Formula & Space group & System & Theory & Mean NN distance [Å] & ⟨d$_{NN}$⟩ (Cd site, 4-fold coordination) [Å] \\
\hline
Be$_{2}$Cd$_{2}$STe$_{3}$ & Pmm2 & at the lattice parameters of Be$_{2}$Hg$_{2}$STe$_{3}$ & r2SCAN & 2.520 & 2.734 \\